Calculated properties

the elementary step SiFCH3* + * → SiCH3* + F* on Ir(111) was studied in rev-vdW-DF2 (remark: not checked against measurements), where its reaction energy relative to isolated adsorbed species, without coadsorbate interactions equals 1.05 eV.
Within RPBE//r2SCAN+rVV10, the reaction H* + H* → H2(g) (recombinative desorption) at neighbouring atoms of two dimers in one row (Si-H and Si-H) on H-terminated Si0.75Ge0.25(001)-(2×1), pseudomorphically strained to Si (−1.0%) (in-plane supercell area 2.36 nm²) (remark: not checked against measurements; one random arrangement of the alloy) is found to have an overall reaction energy, products separated of 2.12 eV, an E_rxn, adsorbed final state, no desorption of 2.14 eV and an E_des of the gaseous product of -0.03 eV.
the reaction Rh(acac)* → Rh* + acac* on Rh(111) (acac: acetylacetonate) was studied in r2SCAN+rVV10//rev-vdW-DF2 (remark: this method puts whole depositions too far uphill; the slab's lower magnetic state isn't used), where its reaction energy relative to isolated adsorbed species, without coadsorbate interactions equals 0.08 eV.
SiH2N(C(CH3)(NCH3))(CH3)* → Me-amd* + SiH2* on Si-terminated IrSi(011) (b < a < c) (Me-amd: N,N'-dimethylacetamidinate) was studied in RPBE//rev-vdW-DF2 (remark: not checked against measurements), where its reaction energy relative to isolated adsorbed species, without coadsorbate interactions equals -0.21 eV.
The reaction [C4H9S]* + TiCl4 → Cl* + [C4H9S]TiCl3 at a full inhibitor layer of butanethiol (bound by BuSH → C4H9S* + ½ H2; 5.7 per nm²), less one molecule per cell, on bare Ru(0001) (1.57 nm² cell) was studied in r2SCAN+rVV10 (remark: not checked against measurements; the separated products may be too high), where its E(separated products) − E(separated reactants) equals 1.27 eV.
the PtSi(011) surface step from Si2H6* + Cl* to SiH3SiH2* + HCl* (terminating layer Si, crystal axes b < a < c) was studied in RPBE//rev-vdW-DF2 (remark: not checked against measurements), where its reaction energy relative to isolated adsorbed species, without coadsorbate interactions equals 0.57 eV.
The reaction [C4H12NSi]* + Mo(MeCp)(CO)2(NO) → [C4H12NSi]Mo(MeCp)(CO)(NO)* + CO (Mo(MeCp)(CO)2(NO) = dicarbonyl(methylcyclopentadienyl)(nitrosyl)molybdenum) at a full inhibitor layer of bis(dimethylamino)dimethylsilane (bound by SiMe2(NMe2)2 + H* → SiC4H12N* + C2H7N; 1.8 per nm²) on a-Al2O3 (7.2 OH/nm²) (in-plane cell area 1.11 nm²) was studied in ωB97M-V//r2SCAN+rVV10 (remark: not checked against measurements; one patch of a glass that a learned potential made; the slab has a lower form), where its energy change of reaction from isolated reactants to adsorbed products equals 0.28 eV and its E(separated products) − E(separated reactants) equals 0.47 eV.
The reaction O-H* + Ru(EtCp)2 → O-Ru(EtCp)* + EtCpH (Ru(EtCp)2 = bis(ethylcyclopentadienyl)ruthenium) at a full inhibitor layer of pivalic acid (bound by tBuCOOH + OH* → C5H9O2* + H2O; 2.8 per nm²), less one molecule per cell, on a-SiO2 (4.1 OH/nm²) (in-plane cell area 1.45 nm²) was studied in optB88-vdW//r2SCAN+rVV10 (remark: not checked against measurements; one patch of a glass that a learned potential made; the separated products may be too high; the slab has a lower form), where its E(separated products) − E(separated reactants) equals 1.59 eV.
The reaction Si-N + HCl → Si-Cl + H-N of one molecule with one Si-N bond in vitreous Si3N4 (single reaction site picked for a low TS: breaking bond 1.77 Å, first shell of attacked Si 4 N, first shell of leaving N 3 Si, angles to the bond at leaving atom 108° and 123°) was studied in r2SCAN+rVV10 (remark: this method missed its lab check on reaction energies; a learned potential made the glass; the molecule splits at another bond first; the attacked bond doesn't fully break), where its ΔE_rxn (vs. free molecule + empty glass, negative = favourable) equals 1.39 eV.
The reaction AsH3(g) → AsH2* + H* (dissociative adsorption) at the two atoms of one dimer (bare Si and bare Si) on bare Si(001)-2×1 surface with one Sn atom occupying the closest equivalent top-layer position that has no bond to the site (in-plane supercell area 2.36 nm²) was studied in HSE06-D3(BJ)//r2SCAN+rVV10 (remark: not checked against measurements), where its reaction energy from separated reactants to product equals -2.55 eV.
Within r2SCAN+rVV10//rev-vdW-DF2, the cleavage of chain-like *C6 into *CCCCC and *C on the Al-terminated (110) facet of Al3Ta (chain-C6: a chain of bare carbon atoms) (remark: not checked against measurements) is found to have a reaction energy relative to isolated adsorbed species, without coadsorbate interactions of 0.90 eV.
dissociation of adsorbed H2 into 2 adsorbed H atoms on N/Ti-terminated TiN(100) was studied in optB88-vdW//rev-vdW-DF2 (remark: not checked against measurements), where its reaction energy relative to isolated adsorbed species, without coadsorbate interactions equals 0.51 eV.
The reaction [C6H5N]H* + HfCl4 → [C6H5N]HfCl3* + HCl at a full inhibitor layer of aniline (bound by aniline + OH* → C6H6N* + H2O; 2.3 per nm²), less one molecule per cell, on hydroxylated monoclinic ZrO2 (-111) surface with a bridging OH density of 4.5 nm⁻² (in-plane cell area 1.33 nm²) was studied in ωB97M-V//r2SCAN+rVV10 (remark: not checked against measurements), where its E(separated products) − E(separated reactants) equals -1.58 eV.
the elementary step C2H6* + * → C2H5* + H* on Mo(321) was studied in rev-vdW-DF2 (remark: not checked against measurements), where its reaction energy relative to isolated adsorbed species, without coadsorbate interactions equals -0.91 eV.
Within rev-vdW-DF2//r2SCAN+rVV10, the reaction MoO2Cl* + H2 → MoHO2* + HCl on (0001)-oriented AlN (uppermost Al sites ¾ NH2, ¼ NH3) with N-bound MoO2Cl left by HCl elimination between MoO2Cl2 and a surface N-H group (in-plane cell area 1.00 nm²) (remark: not checked against measurements; the adsorbed by-product has given its proton to another atom; the polar slab has an unscreened field; the precursor's own reaction is doubtful; the reference surface relaxed to a lower form) is found to have an energy change of reaction from isolated reactants to adsorbed products of 1.20 eV and a product desorption energy of 0.55 eV.
Within rev-vdW-DF2, splitting of chemisorbed SiHCl3 into adsorbed SiCl3 and a hydrogen adatom on Si-terminated CoSi2(111) (remark: not checked against measurements) is found to have a reaction energy relative to isolated adsorbed species, without coadsorbate interactions of -1.03 eV.
the decomposition of adsorbed SiFI2 to adsorbed SiFI and adsorbed I on the silicon-terminated (10-11) face of hexagonal MoSi2 was studied in optB88-vdW//rev-vdW-DF2 (remark: not checked against measurements; an adsorbate has partly split; the surface itself rearranges), where its reaction energy relative to isolated adsorbed species, without coadsorbate interactions equals -0.77 eV.
The reaction CH3* + H* → CH4(g) (recombinative desorption) at two neighbouring top atoms (N-CH3 and N-H) on otherwise H-covered GaN(000-1) (H on three top atoms in four, 1.05 nm² cell) was studied in RPBE//r2SCAN+rVV10 (remark: not checked against measurements), where its overall reaction energy, products separated equals 3.16 eV.
Within RPBE//rev-vdW-DF2, the reaction Al(dmap)(CH3)2* → Al(dmap)(CH3)* + CH3* on Al/Ni-terminated NiAl(110) (dmap: 1-dimethylamino-2-propoxide) (remark: this method puts whole depositions too far uphill) is found to have a reaction energy relative to isolated adsorbed species, without coadsorbate interactions of -0.14 eV.
The reaction Si-F + HCl → Si-Cl + HF of one molecule with one Si-F bond in fluorosilicate glass (SiOF) with 7 atomic percent fluorine (model composition Si36F8O68) (lowest value found among bonds of this type) was studied in r2SCAN+rVV10 (remark: this method missed its lab check on reaction energies; the glass is a bond-switching model), where its energy of reaction (referenced to the free gas and pristine glass, with the byproduct desorbed to the gas phase, negative when favorable) equals 0.46 eV.
The reaction C2H2(g) → C2H2* (addition to dangling bonds; one C atom bonds to each site) at two top atoms that surface each other across a trough (bare Si and bare Si) on otherwise H-terminated Si(110) (in-plane supercell area 1.25 nm²) was studied in RPBE//r2SCAN+rVV10 (remark: not checked against measurements), where its reaction energy from separated reactants to product equals -2.28 eV.
The etch step HBr(g) → Br (on 3 W) + H (on 3 W) (HBr breaking its H-Br bond) on bare WC(0001), ending in W (0.88 nm² slab cell) was studied in r2SCAN+rVV10 (remark: not checked against measurements), where its reaction energy relative to the separated reactants equals -3.70 eV.
Within rev-vdW-DF2//r2SCAN+rVV10, the etch step *PtCl2 + *Cl → PtCl3(g) (the Pt is an adatom, and takes Cl from the terrace) on Pt(111) with 0.9 Cl/nm² on the terrace (1.07 nm² slab cell) (remark: not checked against measurements; its electronic state is in doubt) is found to have an energy of reaction to the adsorbed products, desorption energy not included of -0.02 eV.
Within optB88-vdW//rev-vdW-DF2, SiI3OCH(CH3)2_ad → SiI2OCH(CH3)2_ad + I_ad on TiSi2(021) (C49 phase, Si termination, axes b > c > a) (remark: not checked against measurements) is found to have a reaction energy relative to isolated adsorbed species, without coadsorbate interactions of -1.41 eV.